compound, symmetry, case, observed, functional, calculated bandgap energy [eV]
TaAlGe, Cmcm, -, -, MS2, 0.00
cubic Ba₂TlSbO₆, Fm3̄m, -, -, SCAN, 0.00
trigonal Sr₂NiF₆, P3̄m1, -, -, PBEsol+U, 4.58
orthorhombic CdHg₂S₂Se, Cmc2₁, under an applied pressure of 3 GPa, -, DFT-PBEsol, 0.00
tetragonal FrRb₂NbTe₄, I4̄2m, -, -, DFT-HSE06, 1.86
trigonal SnZrS₃Te, P3m1, -, -, r2SCAN+rVV10, 0.00
trigonal InBN₂, P3̄m1, -, -, DFT-HSE06, 0.00
tetragonal ordered Pt₃Al₀.₅In₀.₅, I4/mmm, -, -, DFT-PBEsol, 0.00
hexagonal ordered Ge₀.₅Sn₀.₅Se₀.₅Te₀.₅, P6₃mc, -, -, LC-ωPBE, 4.86
C10H14O4Pt, P-1, -1.6% biaxial strain in the (001) plane, -, r2SCAN+D3(BJ), 2.54
K4RuO4, C2/m, -, -, DFT-HSE06, 1.96
monoclinic Ca₂HgO₂Br₂, C2/m, -, -, DD-RSH-CAM, 5.13
monoclinic C₄H₆, C2/m, -, -, SCAN0, 6.97
triclinic La₄Ni₃PtO₁₀, P1̄, -, -, DFT-HSE06, 2.84
Pt2F5, C2/c, -, -, BEEF-vdW, 0.00
monoclinic Sr₂SnIrO₆, C2/m, -, -, BEEF-vdW, 0.00
rhombohedral Bi₃InS₆, R3m, under an applied pressure of 1 GPa, -, DFT (LDA), 0.45
alpha-tin monoxide, P4/nmm, -, band gap = 0.7 eV, HSE06+D3(BJ), 0.00
cubic TiNiPtAl, F4̄3m, -, -, SOGGA11, 0.00
Ca2CdO3, P-3m1, -, -, DD-PBE0, 4.44
rhombohedral SbTiO₃, R3m, -, -, DFT-HSE06, 1.92
tetragonal VMn₄Mo₅, P4/mmm, -, -, DFT (LDA), 0.00
tetragonal Ta₃Cr₂, I4/mmm, -, -, HLE17, 0.00
orthorhombic RbTlLi₂Cd₂Te₄, C222, -, -, DFT-PBEsol, 1.48
hexagonal Ba₂PtCoSb₂, P6̄m2, -, -, HSEsol, 0.00
tetragonal Ti₂MnCdC, P4/mmm, -, -, PBEsol+SOC, 0.00
orthorhombic silver aluminium sulfide, Amm2, -, "AgAlS2 (chalcopyrite, I-42d): band gap = 3.13 eV", DFT-HSE06, 0.79
orthorhombic BiN₂F₅, Immm, -, -, GW (G0W0 from r2SCAN), 6.63
tetragonal Pb₂TiO₄, I4/mmm, under an applied pressure of 3 GPa, -, DFT-HSE06, 2.42
PtCo2Pd, P3m1, on the lattice of FeCo2Pd, -, DFT-HSE06, 0.00
tetragonal silver thiogallate, I4̄2d, in the AgGaSe₂ lattice, "unstrained AgGaS2 (chalcopyrite, I-42d): band gap = 2.7 eV (298 K)", HSE06@PBE, 1.80
orthorhombic V₂Pt₃, Immm, under an applied pressure of 6 GPa, -, SCAN, 0.00